When MoTc$_2$PH$_2$ (space group P$\bar{6}$m2, #187) is calculated with r2SCAN meta-GGA, the theoretical band gap is 0.0 eV.
When BaCaO₂ (space group R-3m, rhombohedral) is calculated with HSE06 hybrid DFT, the theoretical band gap is 3.9 eV.
We ran HSE06+D3 on Cd2IBr3 (space group Pmn21) and found that its theoretical band gap is 2.7 eV.
We ran GW (G0W0 from r2SCAN) on KAlSe$_2$ (space group I4/mcm, #140) and found that its theoretical band gap is 4.8 eV.
We ran r2SCAN meta-GGA on La2O2(CO3) (space group Cmcm) and found that its theoretical band gap is 4.3 eV.
We ran DD-r2SCANH with spin-orbit coupling on Cs2CaF4 (space group I4/mmm) and found that its theoretical band gap is 11.2 eV.
When SO4Cl2 (space group C2) is calculated with vdW-DF3-opt2, the theoretical band gap is 2.6 eV.
When Na$_2$TiTeO$_6$ (space group R3, #146) is calculated with HSE06 hybrid DFT, the theoretical band gap is 4.4 eV.